Computed values

Crystal & Space group & System & Functional & E$_{surf}$ [J/m^2] \\
\hline
As4S5 & P21/m & (012) surface & r2SCAN+rVV10 & 0.19 \\
NbPt$_5$Si & P4/mmm, #123 & (001) surface & r2SCAN+rVV10 & 1.75 \\